Simulation summary

amorphous In-Ga-Zn oxide (In:Ga:Zn = 5:1:3), O atom (neighbours Zn at 1.92 Å (which has 4 O), Zn at 2.06 Å (4 O), In at 2.13 Å (5 O), In at 2.37 Å (6 O); 2.03 Å from the defect) at an O vacancy (charge +2; the missing O was bonded to 1 In and 3 Zn; nearest metals Zn at 2.2 Å, In at 2.2 Å, Zn at 2.3 Å, Zn at 2.3 Å and In at 2.8 Å); r²SCAN ΔSCF (remark: not checked against measurements; a learned potential made the glass; without the cell's charged background, about 0.2 eV higher per unit of positive charge); core-level O 1s binding-energy shift (relative to its element's mean in the defect-free film): 0.69 eV
Mo(110)/m-HfO2(010)/Mo(110) stack with 5.6 extra O atoms per nm², O atom (bonded to 1 Al at 2.06 Å and 3 Hf at 2.08 to 2.23 Å; bonded to the added Al; 4.4 Å into the monoclinic HfO2(010) from the electrode's outer plane) at Al on Hf's site (3.3 Å into the monoclinic HfO2(010) from the electrode's outer plane) in a stack; PBEsol ΔSCF on r²SCAN geometries (remark: atoms' shifts narrowly missed their lab check; one small model of the interface; atoms move off their sites); core-level O 1s binding-energy shift (relative to the same atom without the defect): -0.19 eV; initial-state part of the O 1s shift (relative to the same atom without the defect): -0.30 eV; final-state (screening) part of the O 1s shift (relative to the same atom without the defect): 0.11 eV
amorphous InZnO_x (In/Zn = 1/2), O atom (neighbours Zn at 1.96 Å (which has 4 O), In at 2.06 Å (5 O), In at 2.09 Å (6 O); 2.58 Å from the defect) at an O vacancy with two H 4.3 Å away (charge 0; as two H on metals; the missing O was bonded to 4 In; the metals nearest to the vacant site are In at 2.2 Å, In at 2.7 Å, In at 2.7 Å, In at 2.9 Å and Zn at 3.0 Å); HSE06 ΔSCF on r²SCAN geometries (remark: not checked against measurements; a learned potential made the glass; includes a lasting rearrangement of the glass); core-level O 1s binding-energy shift (relative to its element's mean in the defect-free film): -0.16 eV
non-crystalline In–Ga–Zn oxide with [In]:[Ga]:[Zn] = 2:3:1, hydroxyl's O at an O vacancy holding two H (charge +2); r²SCAN ΔSCF (remark: a learned potential made the glass; without the cell's charged background, about 0.2 eV higher per unit of positive charge; some sites include a lasting rearrangement of the glass); core-level O 1s binding-energy shift (relative to its element's mean in the defect-free film, mean over 8 sites): 1.54 eV; core-level O 1s binding-energy shift (relative to its element's mean in the defect-free film, lowest of 8 sites): 1.33 eV; core-level O 1s binding-energy shift (relative to its element's mean in the defect-free film, highest of 8 sites): 2.36 eV